Computed values

When Mo(C6H6)_ads → Mo_ads + C6H6_ads on molybdenum (321) is calculated with rev-vdW-DF2 (remark: this method missed its lab check; the barrier may be far too high, as the path may not begin at the reactant's lowest pose; DFT didn't follow the whole path), the forward barrier Ea,fwd, referenced to the adsorbed reactant is 1.08 eV.